First-principles data

Q: What does HISS give for Pt on Mg's site in MgO (Fm-3m) (net spin 1 μB at charge -1 and 0 μB at charge -2) (remark: such values missed their lab check)?
A: The E(q = -1, R_eq of q = -2) − E(q = -1, R_eq of q = -1) is 2.54 eV and the E(q = -2, R_eq of q = -1) − E(q = -2, R_eq of q = -2) is 2.17 eV.

Q: What does r²SCAN on HSE06 geometries give for a pair made of N incorporated on the O sublattice and Sr incorporated on the Hf sublattice (N_O–Sr_Hf) in monoclinic HfO2 (P2_1/c) (charge +2, spin 1/2, on the O site with 3 Hf at a mean 2.08 Å, about C1 symmetry, nucleus: O with 1 N at 1.38 Å and 3 Hf at 2.24 to 2.37 Å, 1.38 Å from the atom with the most spin)?
A: The ¹⁷O quadrupolar coupling constant C_Q is -11.7 MHz and the net spin within the atom's Voronoi cell is 0.108 electrons.

Q: What does HSE06 ΔSCF on r²SCAN+rVV10 geometries give for a surface In atom (bonded to 3 As, and to Cl of the adsorbate; 0.3 Å below the adsorbate-free surface's top heavy atom) beside reacted HCl (split into Cl (on In) and H (on As)) on bare In0.5Ga0.5As(110) surface (coverage 0.69 × 10¹⁴ cm⁻²) (remark: its lab check passed, but had no case like this; the alloy is an ordered stand-in; other products may be lower)?
A: The E_B(In 3d5/2) − E_B(substrate In 3d5/2) is -0.18 eV.

Task: estimate the TASK on r²SCAN geometries result for SiGe (space group F-43m) doped with V to 1.5×10²¹ cm⁻³ (6.25% substitution of Ge) (neutral dopants arranged periodically in an ordered alloy, fixed undoped r2SCAN cell, without spin-orbit interaction) (remark: not checked against measurements; the conduction band edge is ill-defined).
Answer: doping-induced shift of the lowest sublevel of the split conduction band edge (majority spin) -1.778 eV, spectral weight of the lowest majority-spin level of the split conduction band minimum 8 %, majority-spin energy shift due to doping of the second-lowest-lying level of the split conduction band bottom 0.009 eV, majority-spin spectral weight of the second-lowest split conduction-band-edge level 23 %, doping shift of the third-lowest level of the split conduction-band edge in the majority-spin channel 0.411 eV and spectral weight of the third-lowest CBM-derived level (majority spin) 60 %

Q: What does r²SCAN+rVV10 give for the removal of one surface atom as WBr5(g) on Br-covered W(110) at a coverage of 10.6 Br atoms/nm², starting from the clean surface (0.85 nm² slab cell) (remark: not checked against measurements; an upper bound)?
A: The energy cost of removal at the easiest site found, with any ligands abstracted from the surface is 5.85 eV.

Q: What does r²SCAN+rVV10 give for antipolar orthorhombic (Pbca) ZrO2 with Mg on 6.25% of the cation sites and compensating vacancies on 3.12% of the O sites (clamped to the polar phase's (001) plane at 0% biaxial strain, in its own lowest orientation, one quasi-random Zr30Mg2O62 cell)?
A: The Mg effective coordination number is 5.6, the mean Mg bond length is 2.127 Å, the Zr effective coordination number is 6.7, the mean Zr bond length is 2.147 Å, the O effective coordination number is 3.4 and the mean O bond length is 2.146 Å.

Q: What does DFT-r2SCAN give for a Zn atom (bonded to 4 O; 2.94 Å from the defect) at interstitial H (charge -1; as a hydroxyl; nearest metals Zn at 2.3 Å, Zn at 2.7 Å, Zn at 2.7 Å, Ga at 2.8 Å and In at 2.8 Å) in amorphous 1:1:4 indium-gallium-zinc oxide (remark: such values missed their lab check; a learned potential made the glass; metals trap two of the electrons, and in HSE06 such forms are almost never as stable as charge +1; includes a lasting rearrangement of the glass)?
A: The electric quadrupole interaction constant C_Q(⁶⁷Zn) is -12.8 MHz and the quadrupolar asymmetry is 0.71.

Q: What does DFT-HSE06 give for interstitial Cl near the a-Al2O3/a-InGa3Zn2O8 interface (1.3 Å into amorphous InGa3Zn2O8 from interface 2, bonded to 1 Ga + 1 In + 1 Zn at charge +1 and to 1 Ga + 1 Zn at charge -1) (remark: one site in one model; shallow levels aren't counted; includes a wider rearrangement of the stack; the defect moves or rebonds away from this site)?
A: The thermodynamically stable charge state with E_F at the valence band maximum of amorphous InGa3Zn2O8 is 1 e and the stable charge state at the CBM of amorphous InGa3Zn2O8 is -1 e.